First-principles data

MgCdZnHgSe4 (Pmm2), 1 + 1 superlattice by OFR2 -> hole mass (harmonic mean over directions) 0.243 m_e
Hf2CoNi (Amm2) by DFT (r2SCAN) -> density of states within about 0.4 eV of the Fermi level 0.718 states/eV per atom
trigonal BaMgPH (P3m1, trigonal) by hybrid DFT (HSE06) -> calculated band gap 2.61 eV
LiBSe2 (I-42d) by MS-PBEl (remark: doubtful: it includes the strain energy of another functional's geometry) -> formation energy -0.59 eV/atom
rhombohedral Ba3Sr3Sn2O2 (R-3m, rhombohedral), 1:1 superlattice by MACE-MPA-0 (machine-learned potential) -> formation energy -1.50 eV/atom
tetragonal MgZr2In (P4/mmm, tetragonal) by r2SCAN+SOC -> density of states within about 0.4 eV of the Fermi level 0.785 states/eV per atom
cubic HfAuGa (F-43m, cubic) by DFT-PBEsol -> volume 19.7 Å³/atom
CdY3Al2 (P4/mmm) by OFR2 -> density of states within about 0.4 eV of the Fermi level 0.545 states/eV per atom
orthorhombic Ag2AsPSe2 (Pmn2_1, orthorhombic), 2:2 superlattice by DFT-PBEsol -> formation energy -0.02 eV/atom
Cu6InSn (P4/mmm), 1 + 1 superlattice by vdW-DF3-opt1 -> formation energy 0.04 eV/atom
monoclinic Zr2TiSnS2Se6 (Cm, monoclinic), 1:1 superlattice by r2SCAN+D3(BJ) -> volume 24.4 Å³/atom
rhombohedral Ca2La2Zn2Al (R3m, rhombohedral), 4:4 superlattice by hybrid DFT (HSE06) -> formation energy -0.19 eV/atom
TaMoRh2 (P4/mmm), 3 + 3 superlattice by SevenNet-l3i5 (machine-learned potential) -> volume 15.5 Å³/atom
trigonal Sr2H2O2ClBr (P3m1, trigonal) by SCAN -> onset of strong absorption (10 per μm) 6.241 eV, reflectance at 589 nm 7.189 %, refractive index at 589 nm 1.733, extinction coefficient at 589 nm 0.000, refractive index at 193 nm 2.226, extinction coefficient at 193 nm 0.200
Ta5V5Cu2 (Pmma), 2 + 2 superlattice by DFT-PBEsol -> formation energy 0.11 eV/atom
hexagonal FrCdAs (P-6m2, hexagonal) by DFT-PBEsol -> elastic Debye temperature 157.4 K
tetragonal Mo2CoNi (I4/mmm, tetragonal) by DFT (LDA) -> formation energy -0.03 eV/atom
alpha-cristobalite germanium oxide (P4_12_12, tetragonal) by DFT-PBEsol -> electron effective mass 0.45 m_e
trigonal ordered Al0.5Ga0.5N (P3m1, trigonal), 1:1 superlattice by r2SCAN+D4 -> electron effective mass 0.25 m_e
monoclinic SrSb2 (P2_1/m, monoclinic) by DFT-PBEsol -> formation energy -0.70 eV/atom
ScCo2Al2 (I4/mmm) by TASK -> density of states within about 0.4 eV of the Fermi level 0.535 states/eV per atom
rhombohedral Sc4SbAsS2 (R-3m, rhombohedral), 1:1 superlattice by HSE12s -> volume 20.0 Å³/atom
tetragonal LaPdGaN (P4/nmm, tetragonal) by WC -> density of states within about 0.4 eV of the Fermi level 0.345 states/eV per atom
cubic HfNi4Ag (F-43m, cubic) by DFT (LDA) -> calculated band gap 0.00 eV